HSE predicts that F on O's site in amorphous In-Zn oxide (In:Zn = 1:5) (mean over sites) (remark: a learned potential made the glass; not checked against measurements; the sites that gave a value needn't be typical) has an O vacancy filling energy relative to ½F₂ (q = 0 empty, q = +1 filled, EF at the CBM, negative if exothermic) of -4.63 eV and an O vacancy filling energy relative to ½F₂ (q = +2 empty, q = +1 filled, EF at the CBM, negative if exothermic) of -4.23 eV.